Calculated properties

C18H18O4S2 (C2) | r²SCAN+rVV10 | heat of formation -0.20 eV/atom
TmRuGe (#62) | DFT-r2SCAN | heat of formation -0.80 eV/atom
CaLaY2Te4 (#10) | r²SCAN+rVV10 | heat of formation -1.70 eV/atom
LaSc5Sb6 (C2/m) | r²SCAN+rVV10 | heat of formation -1.16 eV/atom
ilmenite-type MnGeO3 | r²SCAN+U | heat of formation -2.00 eV/atom
Ba2PdAuAl6 (#166) | DFT-r2SCAN | heat of formation -0.51 eV/atom
Ge(SO4)2 (#12) | r²SCAN+rVV10 | heat of formation -1.35 eV/atom
Cu3Zn2Ga8 (#10) | DFT-r2SCAN | heat of formation 0.01 eV/atom
GeOSe (#9) | DFT-r2SCAN | heat of formation -0.95 eV/atom
YWN3 (Pmc21) | DFT-r2SCAN | heat of formation -1.19 eV/atom
Ca8In3 (#2) | DFT-r2SCAN | heat of formation -0.42 eV/atom
Y3NiPt2Pb3 (#189) | DFT-r2SCAN | heat of formation -0.85 eV/atom
Rb2LiLa(BO3)2 (#14) | DFT-r2SCAN | heat of formation -2.72 eV/atom
Rb2TlGeBr5 (#36) | r²SCAN+rVV10 | heat of formation -1.28 eV/atom
Na2BiScO4 (P2/m) | DFT-r2SCAN | heat of formation -2.20 eV/atom
SrPuIrO6 (#163) | DFT-r2SCAN | heat of formation -2.23 eV/atom